Computed values

aluminium niobate (P21212, #18) | DD-r2SCANH | calculated E_gap 4.41 eV
Ge2Bi2Se5 (R3m, #160) | r2SCAN+rVV10 | volume per atom 26.6 Å3/atom